Compound, Case, Functional, Remark, Energy relative to AbA BaB stacking [meV per unit cell]
bilayer of H-MoSTe (S-Mo-Te from the bottom) on H-MoSTe (Te-Mo-S from the bottom) midway between AbA BaB and AbA CbC stacking, "stacking order: bottom → top, anions: uppercase", HSE06-D3(BJ) on r2SCAN+rVV10 geometries, "not checked against measurements; sensitive to the layer spacing, which this method didn't relax", 17.00
an antiparallel bilayer of H-WTe2 midway between AbA BaB and AbA CbC stacking, "sites lettered from the bottom, anions in capitals", HSE06-D3(BJ) on r2SCAN+rVV10 geometries, "not checked against measurements; sensitive to the layer spacing, which this method didn't relax", 73.83